DFT results

Task: estimate the HSE06 on r²SCAN geometries result for an In atom (neighbours O at 2.05, 2.14, 2.19, 2.22, 2.25 and 2.36 Å; nearest metal Zn at 3.01 Å; 2.95 Å from the defect) at interstitial H (charge +1; as a hydroxyl; nearest metals Zn at 2.4 Å, Zn at 2.6 Å, Zn at 2.9 Å, In at 2.9 Å and In at 3.4 Å) in amorphous In-Ga-Zn oxide (In:Ga:Zn = 1:1:2) (remark: such values missed their lab check, which had only other elements; a learned potential made the glass).
Answer: ¹¹⁵In NMR quadrupolar coupling parameter C_Q -230 MHz and electric field gradient asymmetry parameter 0.59

Q: What does HSE06 on r²SCAN geometries give for an In atom (bonded to 5 O; 3.55 Å from the defect) at an O vacancy (charge 0; the missing O was bonded to 2 In and 1 Ga; nearest metals Ga at 1.7 Å, In at 1.9 Å, In at 2.7 Å, In at 3.5 Å and In at 3.6 Å) in amorphous InGaZnO4 (remark: such values missed their lab check, which had only other elements; a learned potential made the glass)?
A: The ¹¹⁵In NMR quadrupolar coupling parameter C_Q is 142 MHz.

Task: estimate the r²SCAN with semicore states result for an In atom (bonded to 5 O at 2.11 to 2.22 Å) in amorphous phase of In-Ga-Zn-O with 2:1:1 cation stoichiometry (defect-free, quenched sample 1) (remark: such values missed their lab check, which had only other elements; a learned potential made the glass).
Answer: ¹¹⁵In NMR quadrupolar coupling parameter C_Q 281 MHz

Q: What does r²SCAN give for an In atom (bonded to 4 O; to 5 O without the defect; 2.72 Å from the defect) at interstitial H (charge -1; as H on metal; nearest metals In at 1.9 Å, In at 1.9 Å, In at 2.7 Å, In at 2.7 Å and In at 3.4 Å) in amorphous In2O3 (remark: such values missed their lab check, which had only other elements; a learned potential made the glass; usually not the lowest form at this charge; includes a lasting rearrangement of the glass; the sign means little, as η is near 1)?
A: The ¹¹⁵In NMR quadrupolar coupling parameter C_Q is 278 MHz and the electric field gradient asymmetry parameter is 0.94.

Q: What does r²SCAN give for an In atom (bonded to 5 O at 2.04 to 2.20 Å) in amorphous phase of In-Ga-Zn-O with 5:1:3 cation stoichiometry (defect-free, quenched sample 4) (remark: such values missed their lab check, which had only other elements; a learned potential made the glass)?
A: The ¹¹⁵In NMR quadrupolar coupling parameter C_Q is 414 MHz and the electric field gradient asymmetry parameter is 0.48.

Task: estimate the LAK on r²SCAN geometries result for an In atom (bonded to 6 O at 2.08 to 2.27 Å) in amorphous phase of In-Ga-Zn-O with 4:1:1 cation stoichiometry (defect-free, quenched sample 3) (remark: such values missed their lab check, which had only other elements; a learned potential made the glass).
Answer: ¹¹⁵In NMR quadrupolar coupling parameter C_Q 91 MHz

Task: estimate the LAK on r²SCAN geometries result for an In atom (bonded to 6 O at 2.14 to 2.39 Å) in amorphous ternary oxide containing indium and zinc in a mole ratio of 2 to 1 (defect-free, quenched sample 2) (remark: such values missed their lab check, which had only other elements; a learned potential made the glass).
Answer: ¹¹⁵In NMR quadrupolar coupling parameter C_Q 218 MHz

Task: estimate the r²SCAN result for an In atom (bonded to 6 O at 2.08 to 2.25 Å) in amorphous In-Ga-Zn oxide (In:Ga:Zn = 2:1:2) (defect-free, quenched sample 2) (remark: such values missed their lab check, which had only other elements; a learned potential made the glass; the sign means little, as η is near 1).
Answer: ¹¹⁵In NMR quadrupolar coupling parameter C_Q 177 MHz and electric field gradient asymmetry parameter 0.92

Q: What does r²SCAN give for an In atom (bonded to 5 O and 1 H; to 5 O without the defect; 1.92 Å from the defect) at an O vacancy holding one H (charge +1; as H on metal; the missing O was bonded to 3 In and 1 Zn; nearest metals In at 1.9 Å, Zn at 2.0 Å, In at 2.5 Å, In at 3.1 Å and Zn at 3.5 Å) in amorphous phase of In-Ga-Zn-O with 4:2:3 cation stoichiometry (remark: such values missed their lab check, which had only other elements; a learned potential made the glass; the sign means little, as η is near 1)?
A: The ¹¹⁵In NMR quadrupolar coupling parameter C_Q is -248 MHz and the electric field gradient asymmetry parameter is 0.93.

Task: estimate the LAK on r²SCAN geometries result for an In atom (bonded to 5 O; 2.42 Å from the defect) at an O vacancy (charge +2; the missing O was bonded to 3 In and 1 Zn; nearest metals In at 2.4 Å, In at 2.4 Å, In at 2.4 Å, Zn at 2.9 Å and In at 3.2 Å) in amorphous phase of In-Ga-Zn-O with 3:1:2 cation stoichiometry (remark: such values missed their lab check, which had only other elements; a learned potential made the glass).
Answer: ¹¹⁵In NMR quadrupolar coupling parameter C_Q 249 MHz

Q: What does r²SCAN give for an In atom (bonded to 6 O; 3.25 Å from the defect) at an O vacancy holding two H (charge +2; as one H on metal and a hydroxyl; the missing O was bonded to 2 In and 2 Ga; nearest metals Ga at 2.0 Å, In at 2.2 Å, Ga at 2.2 Å, In at 2.7 Å and Ga at 3.4 Å) in amorphous ternary oxide containing indium and gallium in a mole ratio of 3 to 1 (remark: such values missed their lab check, which had only other elements; a learned potential made the glass)?
A: The ¹¹⁵In NMR quadrupolar coupling parameter C_Q is 115 MHz and the electric field gradient asymmetry parameter is 0.33.

Task: estimate the LAK on r²SCAN geometries result for an In atom (bonded to 5 O at 2.07 to 2.20 Å) in amorphous In-Ga-Zn oxide (In:Ga:Zn = 3:1:1) (defect-free, quenched sample 2) (remark: such values missed their lab check, which had only other elements; a learned potential made the glass).
Answer: ¹¹⁵In NMR quadrupolar coupling parameter C_Q 249 MHz

Task: estimate the r²SCAN result for an In atom (bonded to 6 O at 2.12 to 2.41 Å) in amorphous ternary oxide containing indium and zinc in a mole ratio of 5 to 1 (defect-free, quenched sample 1) (remark: such values missed their lab check, which had only other elements; a learned potential made the glass).
Answer: ¹¹⁵In NMR quadrupolar coupling parameter C_Q -217 MHz and electric field gradient asymmetry parameter 0.71

Task: estimate the r²SCAN result for an In atom (bonded to 5 O; 3.47 Å from the defect) at an O vacancy (charge 0; the missing O was bonded to 1 In and 3 Ga; nearest metals In at 1.5 Å, Ga at 1.6 Å, Ga at 2.7 Å, Ga at 2.7 Å and Ga at 3.1 Å) in amorphous ternary oxide containing indium and gallium in a mole ratio of 1 to 1 (remark: such values missed their lab check, which had only other elements; a learned potential made the glass; includes a lasting rearrangement of the glass).
Answer: ¹¹⁵In NMR quadrupolar coupling parameter C_Q -364 MHz and electric field gradient asymmetry parameter 0.62